Calculated properties

When Ruddlesden–Popper Sr$_{3}$V$_{2}$O$_{7}$ (I4/mmm, tetragonal) is calculated with r2SCAN, the bulk modulus is 159 GPa.

When magnesium hafnium nitride (MgHf$_{3}$N$_{4}$) (R$\bar{3}$m, rhombohedral) is calculated with r2SCAN, the bulk modulus is 233 GPa.

When magnesium tungsten oxide (Mg$_{2}$WO$_{5}$) (Cmcm, orthorhombic) is calculated with r2SCAN, the bulk modulus is 133 GPa.

When BaSi2-type SrGe$_{2}$ is calculated with r2SCAN, the bulk modulus is 36 GPa.

We ran r2SCAN+rVV10 on Hg3CdTe4 (P-43m) and found that its bulk modulus is 43 GPa.

We ran r2SCAN on the Fe-Pt compound Fe$_{2}$Pt (I4/mmm, tetragonal) and found that its bulk modulus is 197 GPa.

When the Ca-Ag-In compound Ca$_{3}$Ag$_{2}$In$_{9}$ (Immm, orthorhombic) is calculated with r2SCAN, the bulk modulus is 51 GPa.

When SnGeO$_{4}$ (I4$_{1}$md, tetragonal) is calculated with r2SCAN+rVV10, the bulk modulus is 225 GPa.

When silver gallium telluride (Ag$_{2}$GaTe$_{3}$) (Cc, monoclinic) is calculated with r2SCAN+rVV10, the bulk modulus is 50 GPa.

When the Fe-Co compound Fe$_{13}$Co$_{3}$ (P4/mmm, tetragonal) is calculated with r2SCAN, the bulk modulus is 193 GPa.

When cadmium zinc telluride (CdZn$_{2}$Te$_{3}$) (Cc, monoclinic) is calculated with r2SCAN, the bulk modulus is 47 GPa.

When Zr2PtSi2 (C2/m) is calculated with r2SCAN, the bulk modulus is 170 GPa.